{"formula": "huntite (CaMg₃(CO₃)₄)", "xc": "DFT (r2SCAN)", "rigidity modulus [GPa]": 47, "Young's modulus (Y) [GPa]": 124}
{"formula": "magnesium silicon arsenide", "sg": "P4₁2₁2", "xc": "DFT (r2SCAN)", "mass density [g/cc]": 3.45, "energy relative to the most stable decomposition products [meV per atom]": 72, "cohesive energy [eV atom⁻¹]": 3.38}
{"formula": "Sr₁₁GaBi₆Sb₃", "sg": "Iba2", "case": "temperature: 300", "xc": "Boltzmann equation in r2SCAN+rVV10", "mean phonon Γ/ω (r2SCAN+vdW, 300 K) [%]": 2.1, "proportion of κ_lat due to interband phonon tunnelling at 300 K (r2SCAN with vdW interactions) [%]": 32}
{"formula": "2H-GeSi", "case": "temperature: 300", "xc": "DFT (PBEsol)", "κL along the c axis at 300 K from the phonon BTE with PBEsol [W/m-K]": 83.83}
{"formula": "MgAs2P2", "sg": "P41212", "xc": "hybrid DFT (HSE06)", "calculated Eg^dir [eV]": 1.97}
{"formula": "BaPdF₄", "sg": "P4/mbm", "case": "element: F", "xc": "an NMR calculation (GIPAW in r2SCAN-L)", "¹⁹F shielding tensor span [ppm]": 543}
{"formula": "AgNiCoO4", "sg": "Pbcm", "case": "temperature: 300", "xc": "Boltzmann equation in the hybrid HSE06", "mean phonon Γ/ω (HSE06, 300 K) [%]": 1.0, "off-diagonal fraction κOD/κL at 300 K from phonon Boltzmann transport at the HSE06 level [%]": 0.79}
{"formula": "K2InAlSn4", "sg": "Cc", "case": "(112) surface", "xc": "r2SCAN+rVV10", "remark": "may be polar", "surface energy [J/m^2]": 0.62}
{"formula": "Pb3BiTe2", "sg": "I4/mmm", "xc": "r2SCAN+rVV10", "ratio of the two largest principal plasma energies (smaller/larger)": 1, "fraction of incident solar radiation absorbed by a flat surface [%]": 34, "localized surface plasmon resonance quality factor −ε1/ε2 at 350 nm": 1.77, "reflectance R at λ = 350 nm [%]": 76, "reflectance difference between polarizations at 350 nm [points]": 1}
{"formula": "TaAu₃", "sg": "I4/mmm", "xc": "r2SCAN+rVV10", "transport spin polarization (negative if minority spins dominate) [%]": 0.00, "root-mean-square Fermi speed ⟨v_F²⟩^(1/2) [10⁵ m/s]": 6.09, "ωp,min over all directions [eV]": 4.36, "ρλ [10⁻¹⁶ Ω m²]": 15.8, "ρλ along the best axis [10⁻¹⁶ Ω m²]": 15.5, "resistivity times electron mean free path along the axis where the product is largest [10⁻¹⁶ Ω m²]": 16.0}
{"formula": "Y₅Ga₂Pb₁₃", "sg": "P4/mmm", "xc": "DFT (r2SCAN)", "calculated bandgap [eV]": 0.00}
{"formula": "calcium zirconate", "sg": "R3̄", "xc": "HSE06, on the structure from r2SCAN, of the electrons alone, at long wavelengths", "HSE06-calculated refractive-index anisotropy Δn": 0.116, "index of refraction calculated with HSE06": 1.901, "measured": "CaZrO3 (orthorhombic perovskite, Pnma): refractive index = 2.06 (at 589 nm, greatest principal value)"}
{"formula": "Cu₃GeS₄(211) surface", "sg": "P4̄3m", "xc": "r2SCAN+rVV10", "surface energy [J/m^2]": 0.50}
{"formula": "L21 ScPd₂Al", "xc": "DFT (r2SCAN)", "rigidity modulus [GPa]": 45, "Young's modulus (Y) [GPa]": 121}
{"formula": "AcHO", "sg": "R3̄m", "xc": "DFT (r2SCAN)", "net spin moment [μ_B/atom]": 0.00}
{"formula": "Li₄O(O₂)", "sg": "P6̄m2", "xc": "DFT (r2SCAN)", "optical permittivity ε_opt": 3.11, "wavenumber of the softest optical phonon [cm^-1]": 140, "ω_max(Γ) with LO–TO splitting [cm^-1]": 795, "Pekar factor 1/ε∞ − 1/ε_0": 0.278}